At the r²SCAN+U level, MnFeV4O12 (space group C2) shows an effective density of valence states at 300 K of 1e+21 per cm³, a distance to the next valence band of its spin of 2.00 eV and a distance to the valence top of the other spin of 0.58 eV.